{"formula": "monoclinic F8OPa2", "sg": "C2/m, monoclinic", "xc": "r2SCAN shifted to the HSE06 gap", "refractive index at 589 nm (at 8° from c)": 1.62, "refractive index at 589 nm (along b)": 1.64, "refractive index at 589 nm (nearly perpendicular to the bc plane)": 1.82}
{"formula": "orthorhombic CuNbO3", "sg": "Pnma, orthorhombic", "xc": "r2SCAN shifted to the HSE06 gap", "refractive index at 589 nm (along a)": 2.91, "refractive index at 589 nm (along b)": 3.64, "refractive index at 589 nm (along c)": 3.44}
{"formula": "MgFeBr4", "sg": "C2/m", "xc": "r2SCAN+U+rVV10 shifted to the HSE06 gap", "refractive index at 589 nm (nearly perpendicular to the ab plane)": 1.93, "refractive index at 589 nm (at 3° from a)": 1.98, "refractive index at 589 nm (along b)": 2.00}
{"formula": "MnTi2S6", "sg": "C2/m", "xc": "r2SCAN+rVV10 shifted to the HSE06 gap", "refractive index at 589 nm (at 12° from c)": 3.47, "refractive index at 589 nm (at 29° from a)": 4.16, "refractive index at 589 nm (along b)": 4.13}
{"formula": "monoclinic K3Np2Te6Y", "sg": "C2/m, monoclinic", "xc": "r2SCAN+rVV10 shifted to the HSE06 gap", "refractive index at 589 nm (nearly perpendicular to the ab plane)": 2.63, "refractive index at 589 nm (at 30° from a)": 2.98, "refractive index at 589 nm (at 30° from b)": 3.64}
{"formula": "orthorhombic CoMoO6Te", "sg": "P2_12_12, orthorhombic", "xc": "r2SCAN+U+rVV10 shifted to the HSE06 gap", "refractive index at 589 nm (along a)": 2.34, "refractive index at 589 nm (along b)": 2.41, "refractive index at 589 nm (along c)": 2.17}
{"formula": "triclinic Ac2NiO8Os", "sg": "P-1, triclinic", "xc": "r2SCAN+U shifted to the HSE06 gap", "refractive index at 589 nm (at 15° from c)": 2.39, "refractive index at 589 nm (at 11° from b)": 3.39, "refractive index at 589 nm (nearly perpendicular to the bc plane)": 3.67}
{"formula": "tetragonal Ba3O7Tc2", "sg": "I4/mmm, tetragonal", "xc": "r2SCAN shifted to the HSE06 gap", "refractive index at 589 nm (across c)": 2.59, "refractive index at 589 nm (along c)": 2.46}